At the DFT-r2SCAN level, S_Si at the CSL interface between B20-type CoSi(001) and bcc Ta(110) (solute on the most open Si site, 1.15 nm² per solute atom, 6:15 surface-cell match, 1° rotation, Ta strain 2.7% and -3.2%) (remark: not checked against measurements; an idealized interface, with no sites tried inside the Ta; r2SCAN probably overstates its magnetism; the host has moments that may be an artifact; the interface was relaxed in a higher electronic state) shows a segregation energy from a substitutional site in bulk CoSi (negative if bound) of -1.71 eV.
At the DFT-r2SCAN level, P_Si at the CSL interface between B20-type CoSi(001) and WC-type TaN(0001) with Ta termination of the TaN (Si replaced by a solute atom 1.2 Å from the interface, coverage one solute per 1.54 nm², 8 and 21 surface cells matched, relative rotation 0°, TaN strained -0.5% and -1.5%) (remark: not checked against measurements; an idealized interface, with no sites tried inside the TaN; r2SCAN probably overstates its magnetism; the host has moments that may be an artifact; the interface was relaxed in a higher electronic state) shows a segregation energy from a substitutional site in bulk CoSi (negative if bound) of -0.56 eV.